Simulation summary

Ga₄CuY₅ (space group P4/mmm), (101)-oriented surface, d_slab = 3.4 Å
functional: r2SCAN meta-GGA
work function: 3.5 eV

lanthanum zirconate pyrochlore, Sn(Zr) defect, site fraction 1/8
functional: DD-RSH-CAM
calculated widest gap near the Fermi level: 6.973 eV
calculated gap between filled and empty levels: 6.973 eV

Pd₂ZrP₂ (space group P3̄m1), P(Pd)× defect, 30 atoms per supercell
functional: r2SCAN+SOC
density of states within about 0.4 eV of the Fermi level: 0.461 states/eV per atom

Sr2Te3Se3 (space group Cm)
functional: r2SCAN meta-GGA
onset of strong absorption (10 per μm): 1.715 eV
reflectance at 589 nm: 44.63 %
refractive index at 589 nm: 4.494
extinction coefficient at 589 nm: 1.510
refractive index at 193 nm: 1.513
extinction coefficient at 193 nm: 1.715

NbMo4 (space group Fmmm), (010) surface, 6.7 Å film
functional: HSE06 hybrid DFT
remark: doubtful: it includes the strain energy of another functional's geometry
surface energy: 3.2 J/m2

W2N (space group P63/mmc), neutral W vacancy, 24-atom cell, W-rich
functional: HSE06 hybrid DFT
remark: doubtful: it includes the strain energy of another functional's geometry
formation energy: 2.5 eV

Sr3Mg2Zn7 (space group C2/m)
functional: r2SCAN+SOC
remark: doubtful: it includes the strain energy of another functional's geometry
formation energy: -0.2 eV/atom

BaAu4As2, (100) film, about 12 Å thick (on the ordered crystal's own axes), with Cu for the outermost Au
functional: DFT (PBEsol)
work function: 4.5 eV